First-principles data

a-SiCN:H with 39 at.% H (modeled as Si36N22C28H54), reaction Si-H + H2 → Si-H + H2 of one molecule with one Si-H bond, at one 1.48 Å bond picked for a low transition state, with the attacked Si bonded to 1 H and 3 C, and the leaving H to 1 Si, at the transition state by r2SCAN+rVV10 (remark: the glass is a bond-switching model; other bonds change too; the highest of 2 saddles) → q_Bader(attacked Si) 2.73 e, Bader charge of the leaving hydrogen -0.25 e, partial charge (Bader) on the attacking H of the molecule -0.60 e, Bader charge on the transferred H atom 0.15 e
Si36O75H6 model of amorphous SiO2 with a 1:6 OH-to-Si ratio, reaction Si-OH + NH3 → Si-NH2 + H2O of one molecule with one Si-OH bond, at one 1.61 Å bond picked for a low transition state, with the attacked Si bonded to 4 O, and the leaving O to 1 H and 1 Si at an angle of 131° to the bond, in the product by r2SCAN+rVV10 (remark: the glass is a bond-switching model) → q_Bader(attacked Si) 3.22 e, Bader charge of the nitrogen from the molecule -1.64 e
amorphous Y2Si2O7, reaction Si-O + H2O → Si-OH + H-O of one molecule with one Si-O bond, at one 1.64 Å bond picked as typical, with the attacked Si bonded to 4 O, and the leaving O to 1 Si and 2 Y at angles of 97° and 124° to the bond, with the molecule beside it, before it reacts by r2SCAN+rVV10 (remark: a learned potential made the glass; other bonds change too) → q_Bader(attacked Si) 3.22 e, Bader charge of the leaving oxygen -1.54 e, Bader charge of the oxygen from the molecule -1.34 e, Bader charge on the transferred H atom 0.67 e
SiBCN glass (H atomic fraction 8%, model stoichiometry Si28B24N54C8H10), reaction Si-N + HF → Si-F + H-N of one molecule with one Si-N bond, at one 1.83 Å bond picked for a low product, with the attacked Si bonded to 3 N and 1 C, and the leaving N to 1 B and 2 Si at angles of 97° and 127° to the bond, in the product by r2SCAN+rVV10 (remark: the glass is a bond-switching model) → q_Bader(attacked Si) 3.05 e, Bader charge of the leaving nitrogen -1.95 e, Bader charge of the fluorine from the molecule -0.88 e, Bader charge on the transferred H atom 0.43 e
SiO2 glass, reaction Si-O + CH3OH → Si-OCH3 + H-O of one molecule with one Si-O bond, in the pre-reactive complex for attack at Si in 4-fold O coordination, at a typical 1.63 Å bond to a leaving O that links 2 Si at an angle of 126° by r2SCAN+rVV10 (remark: a learned potential made the glass) → q_Bader(attacked Si) 3.27 e, Bader charge of the leaving oxygen -1.63 e, Bader charge of the oxygen from the molecule -1.17 e, Bader charge on the transferred H atom 0.61 e
Si40C44H60 model of a-SiC:H at 42 at% H, reaction Si-C + NH3 → Si-NH2 + H-C of one molecule with one Si-C bond, at one 1.88 Å bond picked as typical, with the attacked Si bonded to 4 C, and the leaving C to 2 H and 2 Si at angles of 107°, 108° and 111° to the bond, in the product by r2SCAN+rVV10 (remark: the glass is a bond-switching model) → q_Bader(attacked Si) 2.82 e, Bader charge of the leaving carbon -0.71 e, Bader charge of the nitrogen from the molecule -1.55 e, Bader charge on the transferred H atom 0.00 e
non-crystalline silicon oxycarbide containing 9 atom % C but no H (simulation cell Si42C10O64), reaction Si-C + HF → Si-F + H-C of one molecule with one Si-C bond, at one 1.97 Å bond picked for a low transition state, with the attacked Si bonded to 2 O and 2 C, and the leaving C to 4 Si at angles of 84°, 104° and 129° to the bond, with the molecule beside it, before it reacts by r2SCAN+rVV10 (remark: the glass is a bond-switching model) → q_Bader(attacked Si) 3.02 e, Bader charge of the leaving carbon -2.68 e, Bader charge of the fluorine from the molecule -0.80 e, Bader charge on the transferred H atom 0.76 e
OSG (SiCOH) with one methyl group per Si atom (modeled as Si22C22O33H66), reaction Si-O + HF → Si-F + H-O of one molecule with one Si-O bond, at one 1.63 Å bond picked as typical, with the attacked Si bonded to 3 O and 1 C, and the leaving O to 2 Si at an angle of 133° to the bond, before the molecule comes by r2SCAN+rVV10 (remark: the glass is a bond-switching model) → q_Bader(attacked Si) 3.15 e, Bader charge of the leaving oxygen -1.64 e
porous organosilicate glass (SiCOH) with two methyl groups to three Si (modelled as Si27C18O45H54), reaction Si-CH3 + H2O → Si-OH + CH4 of one molecule with one Si-CH3 bond, at one 1.84 Å bond picked as typical, with the attacked Si bonded to 3 O and 1 C, and the leaving C to 3 H and 1 Si at angles of 111°, 111° and 111° to the bond, with the molecule beside it, before it reacts by r2SCAN+rVV10 (remark: the glass is a bond-switching model) → q_Bader(attacked Si) 3.14 e, Bader charge of the leaving carbon -0.81 e, Bader charge of the oxygen from the molecule -1.26 e, Bader charge on the transferred H atom 0.64 e
hydrogenated amorphous silicon nitride (SiN:H) with 20% H (modelled as Si44N62H26), reaction Si-N + NH3 → Si-NH2 + H-N of one molecule with one Si-N bond, at one 1.71 Å bond picked as typical, with the attacked Si bonded to 4 N, and the leaving N to 3 Si at angles of 111° and 131° to the bond, at the transition state by r2SCAN+rVV10 (remark: the glass is a bond-switching model; the attacked bond doesn't fully break) → q_Bader(attacked Si) 3.07 e, Bader charge of the leaving nitrogen -2.16 e, Bader charge of the nitrogen from the molecule -1.58 e, Bader charge on the transferred H atom 0.47 e
amorphous hydrogenated silicon-rich nitride (SiN:H) with 13 atomic percent hydrogen (simulation cell Si52N56H16), reaction Si-N + NH3 → Si-NH2 + H-N of one molecule with one Si-N bond, at one 1.78 Å bond picked for a low transition state, with the attacked Si bonded to 3 N and 1 Si, and the leaving N to 3 Si at angles of 103° and 113° to the bond, before the molecule comes by r2SCAN+rVV10 (remark: the glass is a bond-switching model) → q_Bader(attacked Si) 2.72 e, Bader charge of the leaving nitrogen -2.29 e
amorphous carbon-doped silicon oxide (SiCOH) with a methyl/Si molar ratio of one third (represented by Si30C10O55H30), reaction Si-CH3 + HF → Si-F + CH4 of one molecule with one Si-CH3 bond, final state of the reaction at one representative bond, initial d(Si–C) = 1.84 Å, attacked Si bound to 3 O + 1 C, leaving C to 3 H + 1 Si, initial angles to the bond at C = 111°, 111°, 111° by r2SCAN+rVV10 (remark: the glass is a bond-switching model) → q_Bader(attacked Si) 3.28 e, Bader charge of the fluorine from the molecule -0.85 e
Si3N4 glass, reaction Si-N + HCl → Si-Cl + H-N of one molecule with one Si-N bond, at one 1.66 Å bond picked for a low product, with the attacked Si bonded to 4 N, and the leaving N to 3 Si at angles of 113° and 121° to the bond, in the product by r2SCAN+rVV10 (remark: a learned potential made the glass; other bonds change too; the molecule splits at another bond first; the attacked bond doesn't fully break) → q_Bader(attacked Si) 3.04 e, Bader charge of the leaving nitrogen -2.08 e, Bader charge of the chlorine from the molecule -0.79 e, Bader charge on the transferred H atom 0.48 e
hydrogenated amorphous silicon carbonitride (SiCN:H) with 21% H (modelled as Si46N32C26H28), reaction Si-H + NH3 → Si-NH2 + H2 of one molecule with one Si-H bond, at one 1.49 Å bond picked for a low transition state, with the attacked Si bonded to 1 H and 3 C, and the leaving H to 1 Si, at the transition state by r2SCAN+rVV10 (remark: the glass is a bond-switching model; other bonds change too; the highest of 2 saddles) → q_Bader(attacked Si) 2.78 e, Bader charge of the leaving hydrogen -0.69 e, Bader charge of the nitrogen from the molecule -1.44 e, Bader charge on the transferred H atom 0.45 e
MgSiO3 glass, reaction Si-O + HF → Si-F + H-O of one molecule with one Si-O bond, at one 1.61 Å bond picked as typical, with the attacked Si bonded to 4 O, and the leaving O to 2 Si and 1 Mg at angles of 126° and 130° to the bond, before the molecule comes by r2SCAN+rVV10 (remark: a learned potential made the glass) → q_Bader(attacked Si) 3.24 e, Bader charge of the leaving oxygen -1.65 e
organosilicate glass (SiCOH) with 25% of its bridges as Si-CH2-Si (Si32C16O48H32 model), reaction Si-C + HF → Si-F + H-C of one molecule with one Si-C bond, final state of the reaction at one representative bond, initial d(Si–C) = 1.86 Å, attacked Si bound to 2 O + 2 C, leaving C to 2 H + 2 Si, initial angles to the bond at C = 107°, 110°, 115° by r2SCAN+rVV10 (remark: the glass is a bond-switching model) → q_Bader(attacked Si) 3.17 e, Bader charge of the leaving carbon -0.68 e, Bader charge of the fluorine from the molecule -0.86 e, Bader charge on the transferred H atom 0.02 e